{"compound": "KBiGeS4", "space_group": "P21/c", "method": "r²SCAN+rVV10", "bulk modulus [GPa]": 22}